HSE06@PBE predicts that the In5GaP6(10-10) surface (space group P31m, trigonal) (18.7 Å film) has a CBM depth below vacuum of 3.9 eV.

LDA gives the anatase-type ZrO2(110) surface (space group I4_1/amd, tetragonal) (4.2 Å film) a CBM depth below vacuum of 2.9 eV. As measured, ZrO2 (phase not stated) has an electron affinity of 2.4 eV.